| formula | space group | case | theory | tensile surface stress τ averaged over in-plane directions [N/m] |
|---|---|---|---|---|
| Fe2As | P4/nmm | (100) face, Fe2As-terminated, with Fe2As beneath | r²SCAN | -1.2 |
| Mn3Al2B2 | Cmmm | (001) surface, ending in half a plane of Mn over Al2B2 | r²SCAN | 1.0 |
| anti-ThCr2Si2-type La2BiO2 | - | (101) face, terminated by half a plane of Bi, with O beneath | r²SCAN | 0.4 |
| L12 ScPt3 | - | (100) face, terminated by half a plane of Pt, with ScPt beneath | r²SCAN | 1.2 |